Simulation summary

monoclinic Pb$_6$S$_3$SeTe$_2$ [C2/m] by PET-OMAD-S (machine-learned potential) => shear modulus (Hill average) 22.66 GPa, Young's modulus (Hill average) 58.62 GPa, Poisson's ratio (Hill average) 0.294, longitudinal speed of sound in a polycrystal 3.098 km/s, transverse speed of sound in a polycrystal 1.674 km/s, elastic Debye temperature 181.8 K
cubic aluminum arsenide [Fm$\bar{3}$m], on the lattice of AlP by PET-MAD-S 1.6 (machine-learned potential) => shear modulus (Hill average) 70.86 GPa, Young's modulus (Hill average) 182.5 GPa, elastic constant C11 297.0 GPa, elastic constant C12 66.19 GPa, elastic constant C44 50.56 GPa; vs measured: unstrained AlAs (F-43m): shear modulus 44 GPa, Young's modulus 116 GPa
monoclinic ZrW$_2$MoN$_4$ [P2/m] by PET-OMAD-S (machine-learned potential) => shear modulus (Hill average) 188.2 GPa, Young's modulus (Hill average) 473.6 GPa
Hf2GeSiO8 [I-4m2] by DFT-PBEsol => shear modulus (Hill average) 97.62 GPa, Young's modulus (Hill average) 255.2 GPa, elastic constant C11 396.8 GPa, elastic constant C12 77.70 GPa, elastic constant C13 147.3 GPa
trigonal silicon carbide [P3m1] by DFT-r2SCAN => shear modulus (Hill average) 184.4 GPa, Young's modulus (Hill average) 430.4 GPa, elastic constant C11 517.6 GPa, elastic constant C12 96.96 GPa, elastic constant C13 36.97 GPa; vs measured: SiC (phase not stated): Young's modulus 420 GPa (ceramic); SiC (α, P63mc): shear modulus 171 GPa
tetragonal CuFe$_2$Co$_2$Ni$_7$ [P$\bar{4}$m2] by MACE-MPA-0 (machine-learned potential) => shear modulus (Hill average) 96.31 GPa, Young's modulus (Hill average) 247.9 GPa, elastic constant C11 273.6 GPa, elastic constant C12 150.9 GPa, elastic constant C13 153.6 GPa, elastic constant C33 281.2 GPa
Mn3Fe3Si2 [P-6m2] by PET-OMat-S (machine-learned potential) => shear modulus (Hill average) 67.17 GPa, Young's modulus (Hill average) 177.4 GPa, elastic constant C11 278.1 GPa, elastic constant C12 149.7 GPa, elastic constant C13 76.86 GPa, elastic constant C33 323.8 GPa
tetragonal Ba$_2$ZrSnO$_6$ [P4/mmm] by SevenNet-0 (machine-learned potential) => shear modulus (Hill average) 85.18 GPa, Young's modulus (Hill average) 213.7 GPa, elastic constant C11 265.1 GPa, elastic constant C12 80.24 GPa, elastic constant C13 85.77 GPa, elastic constant C33 273.1 GPa
PtCoNiSi6 [Imm2] by PET-OMat-S (machine-learned potential) => shear modulus (Hill average) 42.92 GPa, Young's modulus (Hill average) 118.4 GPa
perovskite potassium tantalum oxide by PET-OMat-S (machine-learned potential) => shear modulus (Hill average) 120.9 GPa, Young's modulus (Hill average) 297.8 GPa, highest zone-centre vibration of the computed cell 890.7 cm⁻¹, Poisson's ratio (Hill average) 0.231, longitudinal speed of sound in a polycrystal 7.122 km/s, transverse speed of sound in a polycrystal 4.212 km/s; vs measured: shear modulus 124 GPa, Young's modulus 316 GPa, Poisson's ratio 0.27
LaBiAl2O6 [P4/mmm] by PET-OMat-S (machine-learned potential) => shear modulus (Hill average) 121.1 GPa, Young's modulus (Hill average) 299.7 GPa, elastic constant C11 315.1 GPa, elastic constant C12 127.5 GPa, elastic constant C13 128.2 GPa, elastic constant C33 315.5 GPa
Li9Ge4 [P63/mmc] by PET-MAD-S 1.6 (machine-learned potential) => shear modulus (Hill average) 26.79 GPa, Young's modulus (Hill average) 62.82 GPa, elastic constant C11 69.88 GPa, elastic constant C12 24.70 GPa, elastic constant C13 -3.09 GPa, elastic constant C33 111.3 GPa
tetragonal HfVNi$_2$ [P4/mmm] by SevenNet-l3i5 (machine-learned potential) => shear modulus (Hill average) 25.69 GPa, Young's modulus (Hill average) 73.63 GPa, elastic constant C11 189.3 GPa, elastic constant C12 162.5 GPa, elastic constant C13 191.7 GPa, elastic constant C33 275.0 GPa
orthorhombic ordered Sn$_{1.5}$Ge$_{0.5}$SiN$_4$ [Imm2] by PET-OMAD-S (machine-learned potential) => shear modulus (Hill average) 139.2 GPa, Young's modulus (Hill average) 341.7 GPa
trigonal CuZn$_5$Te$_6$ [P3m1] by PET-OMat-S (machine-learned potential) => shear modulus (Hill average) 17.66 GPa, Young's modulus (Hill average) 46.65 GPa, elastic constant C11 69.12 GPa, elastic constant C12 37.20 GPa, elastic constant C13 22.43 GPa, elastic constant C33 88.64 GPa
rhombohedral yttrium orthoaluminate [R32] by DFT-PBE => shear modulus (Hill average) 73.43 GPa, Young's modulus (Hill average) 192.7 GPa, elastic constant C11 302.4 GPa, elastic constant C12 145.2 GPa, elastic constant C13 111.7 GPa